Computed values

We ran mTASK on In3GaTe4 (Cmmm) and found that its density of electronic states g(E) within roughly 0.4 eV on either side of the Fermi level is 0.381 states/eV per atom.
When cubic Zr-Nb-W compound ZrNbW4 (F-43m, no. 216) is calculated with hybrid DFT (HSE06), the density of electronic states g(E) within roughly 0.4 eV on either side of the Fermi level is 0.375 states/eV per atom.
We ran DFT-PBEsol on a neutral vanadium monovacancy (site 4 of 7) in orthorhombic V-Co compound V15Co (Cmmm, no. 65) (32-atom supercell) and found that its density of electronic states g(E) within roughly 0.4 eV on either side of the Fermi level is 1.410 states/eV per atom.
When rhombohedral Ta-Co-Al compound Ta2CoAl3 (R-3m, no. 166) is calculated with N12, the density of electronic states g(E) within roughly 0.4 eV on either side of the Fermi level is 0.738 states/eV per atom.
When substitutional Ni on the Zn site (site 1 of 3) in orthorhombic Sr-Pt-Zn-In compound Sr2Pt3Zn4In (C222, no. 21) (1 of 12 replaced) is calculated with hybrid DFT (HSE06), the density of electronic states g(E) within roughly 0.4 eV on either side of the Fermi level is 0.335 states/eV per atom.
When substitutional Zn on the Mn site in L21 MnFe2Si (25% Zn-doped) is calculated with WC, the density of electronic states g(E) within roughly 0.4 eV on either side of the Fermi level is 0.700 states/eV per atom, the DOS spin polarization near E_F is 62.01 %, the total magnetization of the cell is 7.009 μB and the maximum local spin moment is 2.174 μB.
When Ag substituting for Pt in B20 PtAl (P213) (1 in 16) is calculated with DFT-PBEsol, the density of electronic states g(E) within roughly 0.4 eV on either side of the Fermi level is 0.126 states/eV per atom.
When a neutral Al monovacancy (3-fold site) in hexagonal Ni-Ag-Al compound NiAg2Al3 (P-6m2, no. 187) (24-atom supercell) is calculated with rSCAN, the density of electronic states g(E) within roughly 0.4 eV on either side of the Fermi level is 0.334 states/eV per atom.
We ran r2SCAN+SOC on substitutional Si on the Al site in rhombohedral Ba-Cu-Zn-Al compound BaCuZnAl (R3m, no. 160) (1 of 8 replaced) and found that its density of electronic states g(E) within roughly 0.4 eV on either side of the Fermi level is 0.523 states/eV per atom.
We ran TASK on Sn8Si7C (P1) and found that its density of electronic states g(E) within roughly 0.4 eV on either side of the Fermi level is 0.090 states/eV per atom.
When neutral interstitial H in monoclinic Ba-Mg-In compound BaMg4In8 (C2/m, no. 12) (26-atom supercell) is calculated with MS-B86bl, the density of electronic states g(E) within roughly 0.4 eV on either side of the Fermi level is 0.378 states/eV per atom.
When β-MoB2 (R-3m) is calculated with WC, the density of electronic states g(E) within roughly 0.4 eV on either side of the Fermi level is 0.294 states/eV per atom.
We ran TM on substitutional Pb on the Al site in tetragonal La-Y-Ag-Al compound LaYAgAl (P4mm, no. 99) (1 of 8 replaced) and found that its density of electronic states g(E) within roughly 0.4 eV on either side of the Fermi level is 0.731 states/eV per atom.
We ran DFT-PBEsol on a neutral Pt monovacancy in hexagonal Y-Pt-Pd-In compound YPtPdIn (P63mc, no. 186) (32-atom supercell) and found that its density of electronic states g(E) within roughly 0.4 eV on either side of the Fermi level is 0.532 states/eV per atom.
We ran r2SCAN+SOC on tetragonal Hf-Ta-Ru compound Hf3TaRu2 (P4/mmm, no. 123) and found that its density of electronic states g(E) within roughly 0.4 eV on either side of the Fermi level is 0.597 states/eV per atom.
We ran DFT (LDA) on substitutional In on the Mg site (site 2 of 3) in tetragonal Ba-Mg-Ag compound BaMg6Ag2 (P4/mmm, no. 123) (8.33% In-doped) and found that its density of electronic states g(E) within roughly 0.4 eV on either side of the Fermi level is 0.492 states/eV per atom.
We ran hybrid DFT (HSE06) on Cu substituting for Pd in Pd2AuAl (P4/mmm) (1 in 16) and found that its density of electronic states g(E) within roughly 0.4 eV on either side of the Fermi level is 0.259 states/eV per atom.
When substitutional Se on the N site (next to 2 Ti and 2 Zr) in orthorhombic zirconium titanium nitride (ZrTi2N4) (Cmcm, no. 63) (1 of 24 replaced) is calculated with HISS, the density of electronic states g(E) within roughly 0.4 eV on either side of the Fermi level is 0.048 states/eV per atom.
When trigonal Co-Pt-Ni compound Co5Pt3Ni6 (P3m1, no. 156) is calculated with rev-vdW-DF2, the density of electronic states g(E) within roughly 0.4 eV on either side of the Fermi level is 1.276 states/eV per atom, the DOS spin polarization near E_F is -63.14 % and the maximum local spin moment is 1.774 μB.
We ran DFT-PBEsol on a neutral W vacancy (next to 6 N) in TaW2CN2 (P3m1) (24-atom cell) and found that its density of electronic states g(E) within roughly 0.4 eV on either side of the Fermi level is 0.279 states/eV per atom.
We ran rMS-RPBEl on substitutional Pb on the Nb site in trigonal niobium sulfide (NbS) (P-3m1, no. 164) (1 of 18 replaced) and found that its density of electronic states g(E) within roughly 0.4 eV on either side of the Fermi level is 0.565 states/eV per atom.
We ran SOGGA11 on a neutral Zn antisite on the Pt site in monoclinic Y-Pt-Zn compound Y2PtZn5 (P21/m, no. 11) (32-atom supercell) and found that its density of electronic states g(E) within roughly 0.4 eV on either side of the Fermi level is 0.509 states/eV per atom.
We ran DFT-PBEsol on Sr2Au3Zn4Al (P-4m2) (remark: doubtful: it relaxed to a cell whose proportions differ from the given one's by over 8%) and found that its density of electronic states g(E) within roughly 0.4 eV on either side of the Fermi level is 0.441 states/eV per atom.
When Li2Ti2Pt2AlGa (P4mm) is calculated with LAK, the density of electronic states g(E) within roughly 0.4 eV on either side of the Fermi level is 0.428 states/eV per atom.